Computed values

r2SCAN+rVV10 gives the reaction AlMe2* → AlMe* + Me* (further dissociation; following AlMe3 → AlMe2* + Me*; the grafted Al is bonded to four W of the surface) on bare W(110) (1.13 nm² cell) a net charge of the reacting W atom from Bader analysis of the transition state of 0.03 e, a net charge of the reacting Al atom from Bader analysis of the transition state of 1.74 e and a net charge of the reacting C atom from Bader analysis of the transition state of -0.71 e.